DFT results

Ca$_2$Pt$_2$GaSn$_3$ (#8), Ga$_{Pt}^{0}$ (next to 3 Ca, 2 Ga and 4 Sn), 32-atom simulation cell, with respect to the elemental phases / PET-MAD-S 1.6 (machine-learned potential) / formation energy: 1.9 eV
KYIn$_2$I$_6$ (#146), Va$_{In}^{0}$ (site 2 of 2), 30-site supercell / DFT-HSE06 / mean outward shift of the defect site's first shell of neighbours: 0.074 Å / largest shift of a host atom: 0.933 Å
Ga$_2$Al$_2$TeSe$_5$ (#1) / DFT-HSE06 (remark: doubtful) / electron effective mass: 0.20 m_e
Cu$_2$NiO$_3$(010) surface (#59), film 4.7 angstroms in thickness / DFT-PBEsol (remark: not the ground state) / work function: 4.7 eV
BaCu$_2$Si(010) surface (#59), film 13.1 angstroms in thickness / DFT-HSE06 / work function: 2.8 eV
hexagonal YGaO$_3$ (#185), P$_{Ga}$, 1-in-6 replacement / DFT-r2SCAN / substitution energy: 2.3 eV
Ca2AsH (P4/nmm), (001) surface, 8.1 Å film / HSE06+BSE / binding energy of the lowest direct exciton: 0.505 eV / energy of the lowest bright exciton: 1.591 eV
Ti$_2$Ag$_5$(110) surface (#139), film 10.2 angstroms in thickness / DFT-r2SCAN / density of states within about 0.2 eV of the Fermi level: 0.664 states/eV per atom